r2SCAN predicts that La2SiO5 (space group P21/c) has an elastic constant C46 of 9.4 GPa.
r²SCAN+rVV10 gives BiSc5Te4 (space group Immm) an elastic constant C11 of 113 GPa, an elastic constant C12 of 19.9 GPa, an elastic constant C13 of 72.6 GPa, an elastic constant C22 of 170 GPa, an elastic constant C23 of 19.4 GPa and an elastic constant C33 of 113 GPa.
r2SCAN gives 9R Cu an elastic constant C11 of 251 GPa, an elastic constant C12 of 140 GPa, an elastic constant C13 of 101 GPa, an elastic constant C33 of 288 GPa, an elastic constant C44 of 46.6 GPa and an elastic constant C14 of 8.6 GPa.
r²SCAN+rVV10 predicts that C10H10Ag3N3O12S2 (space group Pc, #7) has an elastic constant C44 of 13.5 GPa, an elastic constant C55 of 8.8 GPa, an elastic constant C66 of 7.4 GPa, an elastic constant C15 of 2.4 GPa, an elastic constant C25 of 2.1 GPa and an elastic constant C35 of 10.9 GPa.
r2SCAN predicts that MgTiIrAl (space group F-43m, #216) has an elastic constant C11 of 216 GPa, an elastic constant C12 of 133 GPa and an elastic constant C44 of 124 GPa.
r2SCAN gives Hf2CoP (space group P21/m) an elastic constant C46 of 6.2 GPa.
r2SCAN predicts that Y4AgIn3 (space group P4/mmm, #123) has an elastic constant C11 of 91.2 GPa, an elastic constant C12 of 44.2 GPa, an elastic constant C13 of 55.7 GPa, an elastic constant C33 of 87.6 GPa, an elastic constant C44 of 45.2 GPa and an elastic constant C66 of 44.4 GPa.
r2SCAN gives beta′-MoO3 (space group P21/c) an elastic constant C46 of -4.0 GPa.